Calculated properties

| formula | space group | system | functional | remark | result | observed |
|---|---|---|---|---|---|---|
| Ca$_{15}$Ti$_{15}$Ru$_{2}$O$_{48}$(010) surface | P1 | - | r2SCAN | may be polar | surface energy σ 1.17 J/m2 | - |
| Ce$_{2}$Ta$_{2}$C$_{3}$ | R-3m | - | r2SCAN | - | K$_{0}$ 106 GPa | - |
| Ba3Sb2Te6 | R-3c | - | r2SCAN | - | formation energy per atom -1.13 eV atom⁻¹ | - |
| Sr$_{3}$Zn$_{3}$Te$_{2}$O$_{12}$ | Ia-3d | - | r²SCAN+rVV10 | - | magnetic moment per atom 0.00 μB/atom | - |
| FeCoSi | Pnma | - | r2SCAN | - | calculated bandgap energy 0.00 eV | - |
| BaGa$_{2}$Te$_{4}$ | P4/nbm | - | r²SCAN+rVV10 | - | magnetic moment per atom 0.00 μB/atom | - |
| PbHf$_{3}$Si$_{4}$O$_{16}$ | P-4m2 | - | HSE06 | - | calculated bandgap energy 3.53 eV | - |
| CdAl$_{2}$SiP$_{4}$ | Pmn2$_{1}$ | Na on the Cd site (Na$_{\mathrm{Cd}}$) | r²SCAN+rVV10, against HSE06's band edges | - | donor transition level below the conduction band minimum 1.88 eV; acceptor level above the VBM 0.54 eV; ionization energy of the deepest defect level, measured from the nearer band edge 0.54 eV | - |
| SrCa3Sn6Ge2P8 | R-3m | - | HSE06 | - | calculated bandgap energy 0.00 eV | - |
| InPS$_{4}$ | I-4 | - | the study of doping limits (r²SCAN, against HSE06's band edges) | - | p-type dopability limit above the valence band edge 0.42 eV | - |
| Lu$_{4}$Hf$_{2}$C$_{5}$ | P-3m1 | - | r2SCAN | - | K$_{0}$ 108 GPa | - |
| Te$_{4}$S$_{5}$ | C2 | - | r²SCAN+rVV10 | - | mass density 4.41 g/cc; decomposition energy (negative if stable) 49 meV/atom; energy of cohesion 2.77 eV atom⁻¹ | - |
| Sr8Au2Se7 | R-3m | - | HSE06 | - | calculated smallest direct gap 1.64 eV; calculated band gap with SOC 0.76 eV | - |
| RbHfAsS | Pmmn | - | r2SCAN | - | shear modulus 13 GPa; Young's modulus (Y) 35 GPa | - |
| MgZr$_{4}$Al$_{3}$C$_{5}$Bi$_{2}$ | P-6m2 | - | r2SCAN | - | calculated bandgap energy 0.00 eV | - |
| Nd$_{7}$ThRu$_{8}$O$_{24}$(100) surface | Pm | - | r2SCAN | - | surface energy σ 1.67 J/m2 | - |
| Tl$_{7}$RuP$_{8}$O$_{16}$F$_{16}$ | C2/m | - | HSE06 | - | calculated bandgap energy 1.72 eV | - |
| Sn$_{2}$(AsO$_{4}$)(PO$_{4}$)(OH)$_{2}$·2H$_{2}$O | P-1 | - | r²SCAN+rVV10 | - | hole polaron level depth (ε$_{pol}$ − E$_{VBM}$) 2.57 eV; E$_{ST}$ (hole) 1.08 eV; depth of the self-trapped hole level on O 2.57 eV | - |
| FeNi5Ga2 | P4/mmm | - | r2SCAN | - | mass density 8.98 g/cc; decomposition energy (negative if stable) 18 meV/atom; energy of cohesion 4.46 eV atom⁻¹; D(E$_{F}$) 0.49 per eV per atom | - |
| Zn$_{3}$Si$_{8}$N$_{10}$ | P2$_{1}$/m | neutral N vacancy (V$_{\mathrm{N}}$) | r2SCAN | - | change in net magnetic moment per vacancy 0.15 Bohr magnetons | - |
| Hf6BiN2 | P-31m | - | r²SCAN, with faces that a learned potential relaxed and DFT didn't | - | E$_{f}$ (5 nm NP, from slabs relaxed by MLIP, not DFT) -0.563 eV atom⁻¹ | - |
| NdThNi$_{4}$(11-24) surface | P6/mmm | no spin | PBEsol | - | vacuum work function 3.45 eV | - |
| Y$_{7}$ScO$_{12}$(011) surface | C2/c | - | r2SCAN | - | surface energy σ 1.31 J/m2 | - |
| Se8S | P3121 | - | r2SCAN | - | shear modulus 7 GPa; Young's modulus (Y) 17 GPa | - |
| RbGa$_{3}$F$_{8}$ | P-1 | - | r²SCAN+rVV10 | - | shear modulus 9 GPa; Young's modulus (Y) 21 GPa | - |
| Re$_{5}$CN | P-3m1 | - | r2SCAN | - | formation energy per atom -0.09 eV atom⁻¹ | - |
| L10 CoPt | - | - | r2SCAN | - | shear modulus 98 GPa; Young's modulus (Y) 258 GPa | CoPt (phase not stated): Young's modulus 196.13 GPa (tempered after quenching, partly ordered) |
| antiperovskite Fe$_{3}$RhN | - | - | r2SCAN | - | calculated bandgap energy 0.00 eV | - |
| W$_{3}$Te$_{3}$Se$_{2}$S | Pnnm | - | r²SCAN+rVV10 | - | formation energy per atom -0.38 eV atom⁻¹ | - |
| Y$_{3}$O$_{4}$F | R-3m | - | a learned potential, on slabs that it relaxed and DFT didn't | - | mean surface energy γ of the equilibrium morphology (slabs relaxed by ML force field, not by DFT) 0.81 J/m2; surface area share of the dominant form in the equilibrium morphology (slabs relaxed by ML potential, not DFT) 52 %; Wulff shape flatness (MLIP-relaxed slabs, no DFT relaxation) 2.11; elongation of the Wulff polyhedron based on surface slabs relaxed by a machine-learned force field instead of DFT 1; sphericity of the equilibrium crystal shape from slabs relaxed with a machine-learning potential rather than DFT 0.77 | - |
| MoSn$_{15}$Ge$_{8}$Si$_{7}$Sb | P1 | - | r2SCAN | - | formation energy per atom 0.19 eV atom⁻¹ | - |
| Bi$_{4}$B$_{6}$O$_{15}$ | C2/c | - | r2SCAN | - | K$_{0}$ 135 GPa | - |